Calculated properties

1. ordered Ga0.25Sc0.75N (Imm2, No. 44): revTPSS (remark: doubtful) electron band mass 0.27 m_0
2. C16H10ZnN4S4 (C2, No. 5), +2% equibiaxial strain in (010): r²SCAN+D3(BJ) (remark: doubtful: the result may have an error that comes from the set-up or the analysis) electron band mass 2.71 m_0
3. SiBi4Te7 (P-3m1, No. 164), at 8 GPa: r²SCAN+rVV10 volume per atom 29 A^3/atom
4. CoNiInSb (Pmma), +3% biaxial strain in the (100) plane, other dimensions held: PBEsol+DMFT largest paramagnetic-state d-shell local moment at long times 0.605 μB, largest unscreened (instantaneous) d-shell local moment 1.487 μB, quasiparticle mass enhancement factor m*/mb 2.010